Computed values

Calculations on a Hf atom occupying a Sc lattice site (next to 3 In, 3 Sb and 2 Sc) in In3Sc10Sb3 (space group #189) (1 in 20) with HISS yield a density of states within about 0.4 eV of the Fermi energy of 0.480 states/eV per atom.
Calculations on Al2GaInSb4 (space group #111) with r2SCAN meta-GGA yield a density of states within about 0.4 eV of the Fermi energy of 0.367 states/eV per atom.
With DFT (PBEsol), we obtain for a Ti atom occupying an Ir lattice site in Cu3Au-type Ir3Nb (1 in 24) a density of states within about 0.4 eV of the Fermi energy of 0.478 states/eV per atom.
With HISS, we obtain for a Ba atom occupying a Sr lattice site (14-fold site) in Al6Sr5 (space group #187) (1 in 20) a density of states within about 0.4 eV of the Fermi energy of 0.476 states/eV per atom.
With r2SCAN meta-GGA, we obtain for a Hf atom occupying a Nb lattice site in Ni4RhNb (space group #216) (1 in 4) a density of states within about 0.4 eV of the Fermi energy of 1.119 states/eV per atom.
Calculations on an Au atom occupying a Pt lattice site (site 3 of 4) in NiPt4Fe4Mn (space group #99) (6.25% Au) with r2SCAN meta-GGA (remark: not the ground state) yield a density of states within about 0.4 eV of the Fermi energy of 0.594 states/eV per atom, an electron spin polarization in an energy window around EF of -54.94 %, a total spin moment per cell of 74.89 Bohr magnetons and a largest atomic spin magnetic moment of 3.887 Bohr magnetons.
Calculations on Cu5Pd4 (space group #71) with MGGAC yield a density of states within about 0.4 eV of the Fermi energy of 0.511 states/eV per atom.
Calculations on neutral Ta on the Mo site in MoTaS4 (space group #187) (24-atom cell) with r2SCAN+D3(BJ) yield a density of states within about 0.4 eV of the Fermi energy of 0.447 states/eV per atom.
With HSE06 hybrid DFT, we obtain for a neutral S vacancy (next to 2 Nb and 1 Ni) in NiNb2S6 (space group C2/m) (27-atom cell) a density of states within about 0.4 eV of the Fermi energy of 0.150 states/eV per atom.
Calculations on Pt2YSrP2 (space group #164) with r2SCAN+SOC yield a density of states within about 0.4 eV of the Fermi energy of 0.298 states/eV per atom.
With r2SCAN meta-GGA, we obtain for a Pt atom occupying an Au lattice site (site 3 of 3) in ZnAu5Pd2 (space group #55) (1 in 20) a density of states within about 0.4 eV of the Fermi energy of 0.290 states/eV per atom.
With HSE06 hybrid DFT, we obtain for a neutral Ir vacancy in W2IrRh (space group I4/mmm) (32-atom cell) a density of states within about 0.4 eV of the Fermi energy of 0.441 states/eV per atom.